Calculated properties

| crystal | space group | case | theory | result |
|---|---|---|---|---|
| ordered AgGa₀.₅Al₀.₅S₂ | I-4, no. 82 | Si at the Ga position | HSE06 | (0/+1) thermodynamic transition level above the valence band edge 2.66 eV; (0/+1) thermodynamic transition level below the conduction band edge 0.04 eV |
| Hf₆Rh₇Al₁₆ | Fm-3m, no. 225 | (110) surface, terminated by half a plane of Al, with Hf₂Rh₃Al₈ beneath | r2SCAN | work function 4.39 eV |